Calculated properties

PtAg in P-6m2, hexagonal by PET-OMAD-S (machine-learned potential) -> Hill-averaged shear modulus G_H 55.99 GPa, VRH Young's modulus 152.2 GPa, single-crystal elastic constant C11 321.0 GPa, single-crystal elastic constant C12 147.8 GPa, single-crystal elastic constant C13 110.6 GPa, single-crystal elastic constant C33 256.8 GPa